First-principles data

With LAK on r2SCAN geometries, we obtain for an H atom (of a hydroxyl; nearest O at 0.983 and 1.95 Å; its O has In at 2.15 Å (which has 5 O), In at 2.23 Å (5 O), In at 2.44 Å (6 O)) at interstitial H (charge +1; as a hydroxyl; nearest metals In at 2.6 Å, In at 2.8 Å, In at 2.9 Å, In at 2.9 Å and In at 3.1 Å) in amorphous In-Zn oxide (In:Zn = 5:1) (remark: such values missed their lab check, which had only other elements; a learned potential made the glass) a ²H quadrupole coupling constant C_Q of 0.243 MHz and an EFG asymmetry parameter η of 0.04.
With RPBE ΔSCF on r2SCAN+rVV10 geometries, we obtain for a Hf atom (bonded to 4 F, and to 2 Co of the surface) of intact adsorbed HfF4 on pristine Co(0001) (surface coverage 1.19 nm⁻²) (remark: not checked against measurements; less sure for a transition metal in a compound) an E_B(Hf 4f7/2) + Φ(adsorbate-free surface) − E_B(Hf 4f7/2 of Hf bonded to 4 F in gas-phase HfF4) of -3.80 eV.
Calculations on an O atom (bonded to 1 Ga and 2 Zn; to 2 Ga and 1 Zn without the defect; 3.01 Å from the defect) at interstitial H (charge -1; as a hydroxyl; nearest metals Zn at 2.4 Å, Zn at 2.4 Å, Zn at 2.5 Å, Zn at 2.6 Å and Ga at 2.7 Å) in a-GaZnO (Ga:Zn = 1:1) with r²SCAN (remark: not checked against measurements; a learned potential made the glass; metals trap two of the electrons; includes a lasting rearrangement of the glass; without the cell's charged background, about 0.2 eV higher per unit of positive charge; with the core hole its sign may differ) yield a ΔE_B(O 1s, initial state) with respect to the pristine-film O average of -0.74 eV and an O 1s BE shift (initial state only, same atom, defective minus pristine) of -0.42 eV.
With r2SCAN+rVV10 on rescaled r2SCAN geometries, we obtain for Br trapped at a vacancy of Si in trinickel silicide (space group No. 221) (Br coordination: 12 Ni, incl. E_f(V_Si) vs. elemental Si, Br source: Br2 gas) (remark: not checked against measurements) a solution energy without ZPE correction of 4.71 eV and an energy of solution corrected for zero-point vibrations using r2SCAN frequencies of 4.72 eV.
Calculations on an intermediate of the gas-phase ligand exchange InH2Cl + BH3 → InH3 + BH2Cl (singlet, with both the old and the new bonds) with PBE0-D3(BJ)//ωB97X-D3(BJ) (remark: not checked against measurements) yield a relative enthalpy at 298 K (vs. separated reactants) of -93.7 kJ/mol.
Calculations on an O atom (bonded to 1 Ga and 3 Zn; 3.92 Å from the defect) at interstitial H (charge +1; as a hydroxyl; nearest metals Zn at 2.4 Å, In at 2.5 Å, Zn at 2.6 Å, Ga at 2.8 Å and Zn at 3.5 Å) in amorphous oxide with a metal composition of In:Ga:Zn = 1:3:2 with LAK on r2SCAN geometries (remark: such values missed their lab check; a learned potential made the glass) yield a ¹⁷O quadrupolar coupling constant C_Q of -2.81 MHz.
Calculations on a Ga atom (bonded to 4 O; 3.86 Å from the defect) at an O vacancy (charge 0; the missing O was bonded to 2 Ga and 1 Zn; nearest metals Ga at 1.3 Å, Ga at 1.5 Å, Zn at 3.1 Å, Ga at 3.9 Å and In at 3.9 Å) in amorphous InGaZnO4 of low density (5.24 g/cm³) with r²SCAN (remark: not checked against measurements; a learned potential made the glass; with the core hole its sign may differ) yield a ΔE_B(Ga 1s, initial state) with respect to the pristine-film Ga average of 0.00 eV and a Ga 1s BE shift (initial state only, same atom, defective minus pristine) of -0.04 eV.
With r2SCAN on r2SCAN+rVV10 geometries, we obtain for the reaction Si-OH + CH3OH → Si-OCH3 + H2O of one molecule with one Si-OH bond in amorphous SiO2 (OH/Si = 1/6, modeled as Si36O75H6) (scissile bond 1.61 Å, one site picked for a low-lying TS, Si reaction center bound to 4 O, departing O bound to 1 H and 1 Si at 121° from the scissile bond) (remark: barely checked against measurements; the glass is a bond-switching model; probably about 0.2 eV too low, to judge by coupled cluster on molecules; the highest of 2 saddles) an energy barrier relative to the most stable pre-reaction complex at the bond of 1.20 eV.
With r²SCAN, we obtain for near-interface V_O in a HfO2/SiO2/Si(001) heterostructure (2.8 Å into the amorphous HfO2 from interface 3, the second interface of SiO2 with HfO2, at a site bonded to 4 Hf, Fermi level at the VBM of Si, against O2 molecules) (remark: one site in one model; a nearby site is lower; a lower state of another sort isn't counted; not checked against measurements) a formation energy, charge state +1 of 6.37 eV.
Calculations on interstitial P in orthorhombic YF3 (space group Pnma) (with the pure elements as reservoirs) with HSE06 (remark: a lower state may be missing; an unsure finite-size correction; not checked against measurements) yield a defect formation energy ΔH_D,q (q = +5, E_F = E_V) of -16.41 eV.
With r2SCAN molecular dynamics, we obtain for the recoil ejection of Si from the surface of Si(111) with one chemisorbed fluorine atom on every atop site (outward kick perpendicular to the surface on the Si atom (4 Si-Si surface bonds, 2.36 Å below the top atom), 1.15 nm² supercell at 0 K) (remark: this method missed its lab check on differences between elements' cohesive energies) a threshold recoil energy of 12.7 eV and a ratio of threshold recoil energy to frozen-atom removal energy of 1.40.
With ωB97X-D3(BJ), we obtain for the gas-phase formation of WH4Cl and AlH2Cl from WH3Cl2 and AlH3 via ligand exchange a ΔS of reaction at 1 bar and 298 K of 18.1 J/(mol K) and a reaction zero-point energy change ΔE_ZPE of 2.1 kJ/mol.